Simulation summary

Within r2SCAN+SOC, an orthorhombic ZrRuIn(010) slab [#63] (11.8 Å film) is found to have a WF of 3.92 eV.
Within rVV10, a sheet of IrSnSe4 [C2/m] (4 layers) is found to have a WF of 5.80 eV.
a hexagonal YAgAl(10-10) slab [#189] (6.2 Å film) was studied in vdW-DF3-opt2, where its WF equals 3.34 eV.
Within optPBE-vdW, a hexagonal ZrPtGe(11-20) slab [#186] (4.3 Å film) is found to have a WF of 4.61 eV.
The (110) surface of MgMnAu2 [P4/mmm] (9.1 Å film) was studied in HSE06, where its WF equals 4.17 eV.
Within r2SCAN, a tetragonal Hf2TaAu(110) slab [#123] (11.8 Å film) is found to have a WF of 4.23 eV.
Within r2SCAN, the (110) surface of Y5PdIn4 [P4/mmm] (9.9 Å film) is found to have a WF of 3.43 eV.
Within r2SCAN+SOC, the (001) surface of MgAgF4 [P21/c] (13.5 Å film) is found to have a WF of 7.16 eV.